Computed values

| Formula | Symmetry | experiment | Functional | Remark | E_form [eV/atom] |
|---|---|---|---|---|---|
| Pd7PtB4 | Cm | - | MACE-MPA-0 (machine-learned potential) | - | -0.28 |
| CuAgIn | Cc | - | PET-OMat-S (machine-learned potential) | - | 0.02 |
| monoclinic Mg₂HgZnTe₃Se | No. 6 | - | r2SCAN+D3(BJ) | doubtful: it includes the strain energy of another functional's geometry | -0.74 |
| tetragonal InAl₂P₂As | No. 119 | - | r²SCAN | - | -0.57 |
| Sc2BiSb5S12 | P1 | - | r2SCAN+SOC | doubtful: it includes the strain energy of another functional's geometry | -0.73 |
| orthorhombic YNaSSe | No. 65 | - | HSE | - | -1.89 |
| monoclinic ScClI₂ | No. 12 | - | PET-MAD-S 1.6+D3(BJ) (machine-learned potential) | - | -1.97 |
| trigonal TiNi₂As₂ | No. 164 | - | HSE | - | -0.58 |
| orthorhombic Hf₂Zn₂Sn | No. 65 | - | LDA | doubtful: it includes the strain energy of another functional's geometry | -0.31 |
| rhombohedral AuBiS₂ | No. 166 | - | SCAN+rVV10 | - | -0.20 |
| tetragonal Ba₅Au₂O₈ | No. 139 | - | MACE-MPA-0 (machine-learned potential) | - | -2.01 |
| trigonal Ge₄TeSSe₆ | No. 156 | - | HSE | doubtful: it includes the strain energy of another functional's geometry | -0.02 |
| Ag2NaIrH6 | Fm-3m | - | r²SCAN | - | 0.01 |
| tetragonal CsRbCaCl₄ | No. 107 | - | rSCAN | - | -2.45 |
| tetragonal BaCo₂B₂ | No. 139 | - | MACE-MPA-0 (machine-learned potential) | - | -0.23 |
| tetragonal Mo₂GeSi₃ | No. 123 | - | optB88-vdW | doubtful: it includes the strain energy of another functional's geometry | -0.22 |
| trigonal CsZnAlF₆ | No. 149 | - | LDA | - | -3.20 |
| tetragonal RhGe₂ | No. 140 | - | RPA@r2SCAN | doubtful: it includes the strain energy of another functional's geometry | -0.26 |
| triclinic Sr₂IrBiO₆ | No. 2 | - | GGA-PBEsol | not the ground state | -1.79 |
| tetragonal AgNi₂Co₃ | No. 123 | - | vdW-DF-cx | doubtful: it includes the strain energy of another functional's geometry | 0.20 |
| orthorhombic BaAu₂GeSe₄ | No. 23 | - | optB88-vdW | doubtful: it includes the strain energy of another functional's geometry | -0.68 |
| rhombohedral Zr₂Pd₃Si | No. 166 | - | PET-OMat-S (machine-learned potential) | - | -0.68 |
| triclinic YInSiGeO₇ | No. 1 | - | LDA | doubtful: it includes the strain energy of another functional's geometry | -2.72 |
| orthorhombic TiO₂ | No. 72 | TiO2 (rutile, P42/mnm): formation enthalpy = -944 kJ/mol (298 K) | MACE-MPA-0 (machine-learned potential) | - | -3.17 |